[r2SCAN+rVV10, against HSE06's band edges] Be2GeP4Si (I-42m, no. 121), H at an interstitial site (H_{i}): formation energy of interstitial H⁺ at the valence-band top = 0.95 eV